First-principles data

[HSE06 on r2SCAN geometries] amorphous-phase InGaZnO4, O atom (bonded to 1 In, 1 Ga and 1 Zn; 3.62 Å from the defect) at an O vacancy (charge +2; the missing O was bonded to 2 In and 1 Ga; nearest metals In at 2.3 Å, Ga at 2.9 Å, In at 3.0 Å, Ga at 3.7 Å and Ga at 3.8 Å) (remark: such values missed their lab check; a learned potential made the glass): quadrupole coupling C_Q of ¹⁷O = 6.11 MHz